Computed values

When a (112̄0)-oriented surface of Al₂TbSi₂ [P3̄m1, #164] (film thickness 4.2 Å) is calculated with PBEsol, the mean density of states in a window of roughly ±0.2 eV centred on EF is 1.782 states/eV per atom, the DOS spin polarization near EF is -78.14 % and the largest on-site spin moment is 5.784 μ_B.
We ran r²SCAN+rVV10+SOC on a (001)-oriented surface of Al₉NbTi₂ [Immm, #71] (film thickness 5.7 Å) and found that its mean density of states in a window of roughly ±0.2 eV centred on EF is 0.736 states/eV per atom.
When a (101̄0)-oriented surface of Sn₅NiY₃ [P6̄2m, #189] (film thickness 19.9 Å) is calculated with r²SCAN+rVV10, the mean density of states in a window of roughly ±0.2 eV centred on EF is 0.492 states/eV per atom.
When a (001)-oriented surface of InZr₂ [C2/m, #12] (film thickness 6.9 Å) is calculated with HSE06, the mean density of states in a window of roughly ±0.2 eV centred on EF is 0.567 states/eV per atom.
We ran PBEsol on the (100) surface of YPt2GaGe [P4/nmm] (4.1 Å film) and found that its mean density of states in a window of roughly ±0.2 eV centred on EF is 0.516 states/eV per atom.
When the (110) surface of Ti2MoAl [P4/mmm] (6.8 Å film) is calculated with HSEsol+SOC, the mean density of states in a window of roughly ±0.2 eV centred on EF is 0.735 states/eV per atom.
We ran PBEsol on a (101)-oriented surface of ZnZr₄Sb [P4/mcc, #124] (film thickness 6.5 Å) and found that its mean density of states in a window of roughly ±0.2 eV centred on EF is 1.238 states/eV per atom.
We ran optPBE-vdW on a (001) film of Au2Al (about 11 Å thick) and found that its mean density of states in a window of roughly ±0.2 eV centred on EF is 0.353 states/eV per atom.
When a film, in (010) orientation, of CuAl (thickness: approx. 8 Å, indexing: ordered cell) is calculated with MS0 (remark: doubtful), the mean density of states in a window of roughly ±0.2 eV centred on EF is 0.375 states/eV per atom.
When the (10-11) surface of LaY4Al2 [R-3m] (4.5 Å film) is calculated with r2SCAN, the mean density of states in a window of roughly ±0.2 eV centred on EF is 1.317 states/eV per atom.
We ran r2SCAN on a (100)-oriented surface of scandium nickel borocarbide [I4/mmm, #139] (film thickness 8.4 Å) and found that its mean density of states in a window of roughly ±0.2 eV centred on EF is 0.561 states/eV per atom.
We ran r2SCAN on a (100)-oriented surface of InNi₂Lu₂ [P4/mbm, #127] (film thickness 7.2 Å) (remark: doubtful) and found that its mean density of states in a window of roughly ±0.2 eV centred on EF is 0.685 states/eV per atom.
When Fe2Co2Ge [R-3m] is calculated with v2-sregTM, the mean density of states in a window of roughly ±0.2 eV centred on EF is 0.575 states/eV per atom, the DOS spin polarization near EF is -31.92 % and the largest on-site spin moment is 2.605 μ_B.
When a (100)-oriented surface of AuV [P2₁/m, #11] (film thickness 10.9 Å) is calculated with PBEsol, the mean density of states in a window of roughly ±0.2 eV centred on EF is 0.832 states/eV per atom.
When a (010)-oriented surface of BiGa₂In₆ [C2/m, #12] (film thickness 4.7 Å) is calculated with HSE06 (remark: doubtful), the mean density of states in a window of roughly ±0.2 eV centred on EF is 0.294 states/eV per atom.
When the (010) surface of TaRu6Ga5 [Cmmm] (6.4 Å film) is calculated with r2SCAN, the mean density of states in a window of roughly ±0.2 eV centred on EF is 0.807 states/eV per atom.
We ran HSE12 on a (100)-oriented surface of WV₂TiN₂ [Imm2, #44] (film thickness 5.9 Å) and found that its mean density of states in a window of roughly ±0.2 eV centred on EF is 0.388 states/eV per atom.
When a (100)-oriented surface of NiCoMn₂ [I4̄m2, #119] (film thickness 3.5 Å) is calculated with PBEsol, the mean density of states in a window of roughly ±0.2 eV centred on EF is 0.867 states/eV per atom, the DOS spin polarization near EF is -44.26 % and the largest on-site spin moment is 3.807 μ_B.
When Ni₃Sr₂ [P3̄m1, #164] is calculated with TM, the mean density of states in a window of roughly ±0.2 eV centred on EF is 0.871 states/eV per atom.
When a film, in (100) orientation, of Ag₃Au₄Pd (~10 Å slab cut parallel to {110} of the tetragonal parent structure, with Li occupying the outermost Ag sites) is calculated with optB88-vdW, the mean density of states in a window of roughly ±0.2 eV centred on EF is 0.297 states/eV per atom.
When a (100)-oriented surface of Pd₃Pt₄Ir [I4/mmm, #139] (film thickness 9.7 Å) is calculated with LDA (remark: doubtful), the mean density of states in a window of roughly ±0.2 eV centred on EF is 1.747 states/eV per atom.
We ran r2SCAN on a (010)-oriented surface of WNb [Cmmm, #65] (film thickness 11.3 Å) and found that its mean density of states in a window of roughly ±0.2 eV centred on EF is 0.781 states/eV per atom.
When the (001) surface of Nb5In2 [C2/m] (14.7 Å film) is calculated with HISS, the mean density of states in a window of roughly ±0.2 eV centred on EF is 0.695 states/eV per atom.
When a (101̄0)-oriented surface of SnPdU [P6₃/mmc, #194] (film thickness 4.3 Å) is calculated with PBEsol, the mean density of states in a window of roughly ±0.2 eV centred on EF is 1.979 states/eV per atom, the DOS spin polarization near EF is 48.20 % and the largest on-site spin moment is 2.276 μ_B.
When a (010)-oriented surface of CrTi₂HfC₄ [C2/m, #12] (film thickness 4.6 Å) is calculated with r2SCAN, the mean density of states in a window of roughly ±0.2 eV centred on EF is 0.383 states/eV per atom, the DOS spin polarization near EF is 26.43 % and the largest on-site spin moment is 1.765 μ_B.
When a (101̄0)-oriented surface of NbTa₂P₃ [R32, #155] (film thickness 4.9 Å) is calculated with PBEsol, the mean density of states in a window of roughly ±0.2 eV centred on EF is 0.854 states/eV per atom.
We ran r²SCAN+SOC on a (010)-oriented surface of MoVAs₄ [Cm, #8] (film thickness 9.8 Å) and found that its mean density of states in a window of roughly ±0.2 eV centred on EF is 0.435 states/eV per atom.
We ran PBEsol on a film, in (010) orientation, of RuSrSi₂ (about 8 Å thick, orientation given in the ordered crystal's axes, with cobalt in place of the outermost ruthenium) and found that its mean density of states in a window of roughly ±0.2 eV centred on EF is 0.547 states/eV per atom.
When a (110)-oriented surface of Cu₃AsTe₄ [Pmn2₁, #31] (film thickness 10.9 Å) is calculated with r2SCAN, the mean density of states in a window of roughly ±0.2 eV centred on EF is 0.556 states/eV per atom.
When a (110)-oriented surface of NiCrN₂ [I4̄2d, #122] (film thickness 7.6 Å) is calculated with r2SCAN (remark: doubtful), the mean density of states in a window of roughly ±0.2 eV centred on EF is 0.260 states/eV per atom, the DOS spin polarization near EF is 44.20 % and the largest on-site spin moment is 1.461 μ_B.
When AlRu₃Sc₂ [Cmmm, #65] is calculated with PBEsol, the mean density of states in a window of roughly ±0.2 eV centred on EF is 0.850 states/eV per atom, the Hill-averaged shear modulus GH is 67.43 GPa, the polycrystalline Young's modulus (Hill) is 178.9 GPa, the VRH Poisson's ratio is 0.327, the polycrystalline P-wave velocity is 5.812 km s⁻¹ and the S-wave velocity of the polycrystalline material is 2.947 km s⁻¹.
We ran WC on a (110)-oriented surface of Nb₂Zr₃N₅ [C2/m, #12] (film thickness 12.0 Å) and found that its mean density of states in a window of roughly ±0.2 eV centred on EF is 0.360 states/eV per atom.